Simulation summary

[harmonic transition-state theory on rev-vdW-DF2] CHNH2(ads) → CNH2(ads) + H(ads) on Si-terminated NiSi2(111) (remark: this method missed its lab check on barriers): log10 of the forward rate constant in s⁻¹ (200 °C) = -1.5, log10 of the forward rate constant in s⁻¹ (300 °C) = 1.0, log10 of the forward rate constant in s⁻¹ (400 °C) = 2.7, log10 of the backward rate constant in s⁻¹ (300 °C, per site at unit coverages) = 6.7
[B2GP-PLYP-D3(BJ)//ωB97X-D3(BJ)] dissociative electron attachment to gas-phase PtI4 yielding I⁻ and PtI3 (remark: not checked against measurements): thermochemical threshold energy at 0 K = -1.62 eV
[PBEsol ΔSCF on r2SCAN+rVV10 geometries] Ir(111) surface with a 1/4 ML (2×2) oxygen overlayer in fcc hollow sites, N atom (bonded to N, and to Ir of the surface) of intact adsorbed N2, coverage 0.98 per nm²: core-level N 1s binding energy (from the Fermi level, calibrated to one measured line) = 400.57 eV
[HSE06] Cl_O in low-density a-InGaZnO4 (4.75 g/cm³), at an O site originally bonded to Ga at 1.81 Å, In at 2.05 Å, In at 2.21 Å, Fermi level at the conduction band minimum, against ½Cl2 and ½O2 (remark: a learned potential made the glass; not checked against measurements; one site in one model; may include the glass's own relaxation; the ion has left its site, so it's more like an interstitial near a neutral vacancy): formation energy (charge -1) = 1.07 eV